When the reaction Si-H + HBr → Si-Br + H2 of one molecule with one Si-H bond in a-SiCN:H (39 at.% H, Si36N22C28H54) (at one 1.5 Å bond picked as typical, with the attacked Si bonded to 1 H, 1 N and 2 C, and the leaving H to 1 Si, at the transition state) is calculated with r2SCAN+rVV10 (remark: the glass is a bond-switching model), the Bader charge on the attacked Si atom is 2.68 e, the Bader charge of the leaving hydrogen is -0.12 e, the net Bader charge on the reacting molecule's Br is -0.77 e and the net atomic charge of the transferred H from Bader analysis is 0.08 e.
When the reaction Si-O + HCl → Si-Cl + H-O of one molecule with one Si-O bond in organosilicate glass (SiCOH) with two methyl groups to three Si (modelled as Si27C18O45H54) (at one 1.62 Å bond picked as typical, with the attacked Si bonded to 3 O and 1 C, and the leaving O to 2 Si at an angle of 150° to the bond, at the transition state) is calculated with r2SCAN+rVV10 (remark: the glass is a bond-switching model), the Bader charge on the attacked Si atom is 3.06 e, the Bader charge of the leaving oxygen is -1.48 e, the net Bader charge on the reacting molecule's Cl is -0.75 e and the net atomic charge of the transferred H from Bader analysis is 0.66 e.
We ran r2SCAN+rVV10 on the reaction Si-H + HF → Si-F + H2 of one molecule with one Si-H bond in amorphous Si40C44H60 (SiC:H, [H] = 42 at.%) (at one 1.51 Å bond picked as typical, with the attacked Si bonded to 1 H and 3 C, and the leaving H to 1 Si, in the product) (remark: the glass is a bond-switching model) and found that its Bader charge on the attacked Si atom is 2.90 e and its net Bader charge on the reacting molecule's F is -0.88 e.